With RPBE on r²SCAN geometries, we obtain for the recoil ejection of F from the surface of fluorinated bixbyite In2O3(111), with 10.1 F per nm² (kick along the outward normal to the F atom, which has 1 F-In bond to the surface and is outermost, 1.78 nm² cell at 0 K) (remark: not checked against measurements) an energy cost of removing a neutral fluorine atom with all atomic positions fixed of 3.82 eV.
Calculations on SiBr2(ads) on HfSi(210) (Si-term., b < c < a) with detailed balance with unit sticking on r²SCAN+rVV10//rev-vdW-DF2 (remark: the same calculation in rev-vdW-DF2 missed its lab check on binding energies; some starts fell apart, so it may be short-lived) yield a log10 of the thermal desorption rate constant k_des in s⁻¹ at 200 °C of -15.1, a log10 of the thermal desorption rate constant k_des in s⁻¹ at 300 °C of -9.5 and a log10 of the thermal desorption rate constant k_des in s⁻¹ at 400 °C of -5.7.
With LAK on r²SCAN geometries, we obtain for an O atom (bonded to 2 In and 2 Ga; 3.11 Å from the defect) at an O vacancy (charge +2; the missing O was bonded to 2 In and 2 Zn; nearest metals In at 1.8 Å, Zn at 2.0 Å, Zn at 2.3 Å, In at 3.0 Å and Ga at 3.3 Å) in non-crystalline In–Ga–Zn oxide with [In]:[Ga]:[Zn] = 2:3:1 (remark: such values missed their lab check; a learned potential made the glass) a ¹⁷O C_Q of 2.25 MHz.
With r²SCAN+rVV10 + harmonic transition-state theory on rescaled rev-vdW-DF2 geometries and vibrations, we obtain for outward transport of oxygen atoms at the ZrSi2 (021) facet terminated by silicon (axes c < a < b, the most weakly bound atom of an adsorbed layer of 9.8 O atoms/nm² (6 per cell), with the others left on the surface, from its most stable site up to 2.58 Å deep to that on the surface) (remark: not checked against measurements; metastable, as a structure with a displaced host atom lies lower; magnetic, but relaxed without spin) a log10 k (k in s⁻¹) at 200 °C of 9.0, a log10 k (k in s⁻¹) at 300 °C of 9.7 and a log10 k (k in s⁻¹) at 400 °C of 10.2.
Calculations on the band of the Si-O stretch of OH bonded to Si (the higher in wavenumber of 2 such; one mode per cell) at the reacting site after the step O-Hf(C5H5)2Cl* + H2O → O-Hf(C5H5)2(OH)* + HCl (earlier: HfCp2Cl2 binds at O-H and loses Cl as HCl) on Q³ α-cristobalite SiO2(101) surface (4.9 SiOH nm⁻²) (1.6 nm² cell) with rev-vdW-DF2 (remark: not checked against measurements; the product may have lower forms) yield an IR intensity per cell with the field normal to the surface of 53 km/mol.
Calculations on a boron substitutional on gallium complexed with a manganese substitutional on gallium (B_Ga–Mn_Ga) in wurtzite gallium nitride (P63mc) (charge +2, Cs symmetry, local vibrational mode: the 3rd highest of 8 found about its light atoms, mostly of atoms other than the defect's B) with HSE06 at r²SCAN's lattice yield an ω_harm of 807 cm-1.
With r²SCAN+rVV10 on rev-vdW-DF2 geometries, we obtain for an ordered monolayer of the carboxylic acid C5H10O2 (R-COOH → RCOO* + H*, R = butyl, H* on a surface anion) on bare RuO2(110) (5.1 molecules per nm², 2 per cell) (remark: this kind of calculation missed its lab check; r2SCAN+rVV10's magnetism here may be an artefact; such changes were mostly too negative; not every molecule is bonded to the surface; protons moved, so the layer isn't quite the equation's product; without spin, though the layer may be magnetic) an overlayer-induced change in work function ΔW of -1.26 eV.
Calculations on Sb/Li co-substituted rutile TiO2 (3 Sb and 1 Li per 16 f.u., each replacing one Ti) (lowest arrangement found, stress-free, space group C2, the ideal rutile cell's axes a ≤ b, single domain at 0 K and fixed strain) with DFT-LDA (remark: the same calculation in r2SCAN+rVV10 missed its lab check; the rutile cell can't hold a distortion that may lower it; functionals disagree over twofold along one direction; undoped rutile TiO2 comes out much too soft) yield a lowest eigenvalue of ε(0) of 59.1, an intermediate principal static dielectric constant of 84.2 and a static dielectric constant ε_s (largest principal component) of 124.